Simulation summary

Formula & System & Functional & Remark & Result \\
\hline
osbornite (titanium nitride) & He hopping between interstitial positions, path: the lowest for long-range travel & DFT-PBEsol & not checked against measurements & migration barrier at a hydrostatic volumetric strain of -1.5% 0.856 eV; migration barrier at a hydrostatic volumetric strain of +1.5% 0.740 eV; migration energy at -2% biaxial strain in the (001) plane for the most favorable orientation 0.636 eV; migration energy at +2% biaxial strain in the (001) plane for the most favorable orientation 0.397 eV; migration energy at -1% strain under uniaxial stress along [100], most favorable orientation 0.688 eV; migration energy at +1% strain under uniaxial stress along [100], most favorable orientation 0.679 eV \\
one fluorine atom introduced into the amorphous Ti$_{35}$Al$_{15}$N$_{50}$ structure & in one cell, at the highest saddle of the easiest endless path, with nearby atoms Ti 1.91, Al 1.93, Ti 2.41 Å away, without zero-point energy & DFT-r2SCAN & not checked against measurements; the glass itself settled at a saddle, which makes this unsure; for H in metallic glasses such barriers are mostly above the measured ones; a learned potential made the glass & energy barrier to permeation per permeating atom measured from gas-phase F$_{2}$ -2.64 eV; activation energy for diffusion 2.71 eV \\